beta-silicon nitride, Ge substituting for N, N site with 3 Si ligands, mean bond length 1.73 Å, net spin moment 1 μB when the charge is 0 and 0 μB when it is -1, metastable geometry at charge -1
functional: HISS
remark: one charge is never the lowest (negative U); such values missed their lab check
vertical emission energy if radiative (electron capture at charge 0): 1.07 eV
vertical photoionization energy (electron release from charge -1): 2.57 eV
vertical emission energy if radiative (hole capture at charge -1): 4.05 eV
vertical photoionization energy (hole release from charge 0): 5.56 eV

C40 niobium disilicide
functional: optB88-vdW//rev-vdW-DF2
remark: not checked against measurements
harmonic free energy of formation at 200 °C: -0.396 eV/atom
harmonic free energy of formation at 300 °C: -0.393 eV/atom
harmonic free energy of formation at 400 °C: -0.389 eV/atom

BC adsorbed on Mo(110)
functional: r²SCAN+rVV10//rev-vdW-DF2
remark: the same calculation in rev-vdW-DF2 missed its lab check
formation energy (against BH3(g), CH4(g) and H2(g)): -0.51 eV

(0001) face of 4H-SiC with a single hydrogen atom on every outermost silicon, MoO2Cl2 adsorbed, 0.98 nm² surface unit cell
functional: transition-state theory on optB88-vdW//r²SCAN+rVV10
remark: not checked against measurements; on the hexagonally stacked one of this polytype's two terraces
log10 of the rate constant of molecular desorption in s⁻¹ (150 °C): 12.9

monoclinic hafnium oxide, H interstitial defect neighboring a native O interstitial, charge +1, on the O site with 3 Hf at 2.04 to 2.14 Å, atom: O with 1 H at 0.98 Å, 3 Hf at 2.19 to 2.30 Å and 2 O at 2.51 to 2.53 Å, 1.0 Å from the defect
functional: HSE06 ΔSCF on r²SCAN geometries
remark: such values missed their lab check
core-level O 1s binding-energy shift (relative to the same site in the perfect crystal): 2.38 eV
core-level O 1s binding-energy shift (relative to the mean over O's sites in the perfect crystal): 2.12 eV

gaseous GaF2I, name: difluoroiodogallium
functional: PBE0-D3(BJ)//ωB97X-D3(BJ)
vertical ionization energy: 10.72 eV

Al0.75Sc0.25N with 16.7% cation-site La doping in the layered-hexagonal (h-BN-type) phase, layers held planar, film constrained in plane to the (0001) net of the wurtzite phase, equibiaxial strain 0%, alloy modeled by one Al28Sc12La8N48 SQS
functional: r²SCAN+rVV10
volume per cation site: 24.29 Å³
c/a ratio: 1.474
mean in-plane stress (positive if tensile): -14.4 GPa

CH3CH2OH* + F* → CH3CH2O* + HF* step on the (111) surface of Rh
functional: r²SCAN+rVV10//rev-vdW-DF2
remark: not checked against measurements; the slab's lower magnetic state isn't used
reaction energy (each species adsorbed separately): 0.12 eV

H interstitial near the amorphous Al2O3/amorphous In3GaZn2O8 interface, 0.5 Å inside a-In3GaZn2O8 from interface 1, coordinated by 1 O (q = +1) or by 1 In and 1 Zn (q = -1)
functional: HISS
remark: one site in one model; one charge is only metastable; its depth differs with its charge; the same calculation in HSE06 missed its lab check
transition level above valence band of amorphous In3GaZn2O8 (+1/0): 5.56 eV

amorphous SiO2 surface with an OH density of 4.1 nm⁻², reaction O-H* + Ru(PhEt)(Et-chd) → O-Ru(Et-chd)(PhEt·H)* (Ru(PhEt)(Et-chd) = (1-ethyl-1,4-cyclohexadiene)(ethylbenzene)ruthenium), 1.45 nm² surface unit cell
functional: HSE06-D3(BJ)//r²SCAN+rVV10
remark: r2SCAN+rVV10 missed its lab check on barriers; a lower path may exist; an approximate top, which may be no true saddle; one patch of a glass that a learned potential made; the slab has a lower form
transition-state energy (relative to the separated reactants): 0.01 eV

pair of neutral Cu and Y atoms in vacuum, spin-polarized (unrestricted), lowest state found
functional: scalar-relativistic r²SCAN
net number of unpaired spins (0.6 Å apart): 4
net number of unpaired spins (0.7 Å apart): 2
net number of unpaired spins (0.8 Å apart): 2
net number of unpaired spins (0.9 Å apart): 2
net number of unpaired spins (1 Å apart): 2
net number of unpaired spins (1.1 Å apart): 2

Sn segregated to the coincidence interface between Cu(111) and Ti(0001), one solute atom per 0.66 nm², with Ti strained -0.6% and -0.6% to fit a 4:3 surface-cell match at 30° rotation
functional: r2SCAN
remark: this method missed its lab check; an idealized interface, with no sites tried inside the Ti; the conductor would break within itself first
Rice-Wang change in the work of separation per solute atom (negative if embrittling) (solute on the Cu fracture surface): -1.25 eV
change in the work of separation per area (solute on the Cu fracture surface): -0.30 J/m²

a-InGaZnO4 model prepared by cooling at 270 K/ps, Zn atom (bonded to 4 O at 1.93 to 2.04 Å), defect-free quenched configuration #1
functional: HSE06 on r²SCAN geometries
remark: such values missed their lab check; a learned potential made the glass
quadrupole coupling C_Q of ⁶⁷Zn: -24.3 MHz

gaseous MoF2⁺, cation of: molybdenum difluoride
functional: ωB97M-V//ωB97X-D3(BJ)
ground-state spin multiplicity: 4

the gas-phase reaction Al(iPr-amd)(CH3)2 → Al(CH3CH(CH3)NC(CH2)NCH(CH3)CH3)(CH3) + CH4, iPr-amd: N,N'-diisopropylacetamidinate
functional: transition-state theory on ωB97M-V//PBE0-D3(BJ) with Lindemann falloff
remark: this method missed its lab check on main-group rates
log10 of the rate constant in s⁻¹ (300 °C, in 100 Pa of N2): -11.9

clean Co(0001) surface, HfCl4 adsorbed on a full inhibitor layer of ethanol (bound by EtOH → C2H5O* + ½ H2; 5.4 per nm²), 1.47 nm² surface unit cell
functional: r²SCAN+rVV10
remark: not checked against measurements; it binds more strongly between the inhibitors
molecular adsorption energy (negative if bound): -0.38 eV